Within HSE06-D3(BJ)//r2SCAN+rVV10 with a ωB97M-V cluster correction, the etch step (*O)SiF3 + HCOOH(g) → *OH + SiF3(OCHO)(g) (HCOOH breaking the last Si-O back bond; once the site has reacted with 2 HF) on amorphous SiO2 with 4.1 OH per nm² (at the Si that starts bonded to F at 1.56, F at 1.57, F at 1.57 and O at 1.60 Å, whose 1.60 Å bond breaks, 1.45 nm² cell) (remark: not checked against measurements; a better way to the gas may need less; one patch of a glass that a learned potential made; one site of one small amorphous model; the surface is metastable, as it has a lower form) is found to have a desorption energy E_des of the volatile product of 0.41 eV.